First-principles data

rVV10 run on BiPTe2I2 (Pm) (remark: doubtful) finished: electron effective mass = 0.21 m_e
DFT-r2SCAN run on ZrAgGa (P-6m2) finished: formation energy = -0.36 eV/atom